First-principles data

Calculations on TiTa2VC3 in R3m with r2SCAN yield a unit-cell edge length a of 3.070 Å and a cell length c of 29.70 Å.

Calculations on CsUCuS3 in Cmcm with optB88-vdW yield a N(E) within ~0.4 eV of EF of 0.774 states/eV per atom, a spin polarization near the Fermi level of 97.24 % and a largest atomic spin magnetic moment of 1.986 Bohr magnetons.

With HSE12s, we obtain for the iron bismuth tin oxide FeBi2SnO6 in No. 14 a magnetic moment of 0.40 μ_B/atom.

With HSE06, we obtain for the magnesium hafnium titanium nitride Mg3HfTi2N6 in No. 12 a calculated maximum bandgap in the neighbourhood of the Fermi energy of 1.524 eV and a calculated E_LUMO − E_HOMO of 1.524 eV.

Calculations on the (010) facet of GeO2 (germanium oxide) in No. 9 (thickness t = 4.5 Å) with HSE06 yield a calculated band gap of 5.48 eV. When bulk GeO2 (rutile, P42/mnm) is measured, the band gap is 4.68 eV.

With HSE06, we obtain for a (110) film of NiAlP (about 12 Å thick (on the ordered crystal's own axes)) a workfunction of 4.29 eV.

Calculations on the strontium tantalum titanium oxide Sr3TaTi2O9 in No. 164 with PBEsol yield a N(E) within ~0.4 eV of EF of 0.191 states/eV per atom.

Calculations on the platinum germanide Pt3Ge in No. 140 with PBEsol yield a N(E) within ~0.4 eV of EF of 0.366 states/eV per atom.